At the r2SCAN level, cubic CoGe2 (Fm-3m) (on the lattice of CoSi2) shows a mean distance to the nearest neighbour of 2.301 Å and a mean distance from the Ge site to its 4 nearest neighbours of 2.301 Å.
At the HSE06 level, Ga5PAs4 (I-4m2) (+1.6% biaxial strain in the (001) plane, other dimensions held) shows a mean distance to the nearest neighbour of 2.462 Å, a shortest distance from Ga to its first shell of neighbours of 2.424 Å and a longest distance from Ga to its first shell of neighbours of 2.479 Å.
According to HSE06, Heusler SnFe2Ti (Fm-3m) (+3.6% shear strain between [001] and [110]) has a mean distance to the nearest neighbour of 2.534 Å, a shortest distance from Fe to its first shell of neighbours of 2.530 Å and a longest distance from Fe to its first shell of neighbours of 2.636 Å.
At the HSE06 level, CsAgHfF6 (P312) (+2.25% shear strain between [1-100] and [11-20]) shows a mean distance to the nearest neighbour of 2.179 Å, a shortest distance from Ag to its first shell of neighbours of 2.502 Å and a longest distance from Ag to its first shell of neighbours of 2.515 Å.